Simulation summary

Q: What does PBE give for cubic ordered K₀.₇₅Na₀.₂₅F (space group Pm-3m) (remark: doubtful: the cell and its end members may not have kept one structure)?
A: The excess enthalpy over a mechanical mixture of Fm-3m NaF and Fm-3m KF is 49.38 meV/atom.

Q: What does LDA give for tetragonal ordered K₀.₅Na₀.₅F (space group P4/mmm) (remark: doubtful: it includes the strain energy of another functional's geometry)?
A: The excess enthalpy over a mechanical mixture of Fm-3m NaF and Fm-3m KF is 80.62 meV/atom.